Calculated properties

amorphous InGaZnO4 (cooled at 270 K/ps), In atom (bonded to 5 O; 3.31 Å from the defect) at an O vacancy (charge +2; the missing O was bonded to 1 In, 1 Ga and 1 Zn; nearest metals Zn at 2.0 Å, In at 2.3 Å, Ga at 2.5 Å, Zn at 3.1 Å and In at 3.3 Å); LAK on r²SCAN geometries (remark: such values missed their lab check, which had only other elements; a learned potential made the glass; the sign means little, as η is near 1); ¹¹⁵In quadrupolar coupling constant C_Q -152 MHz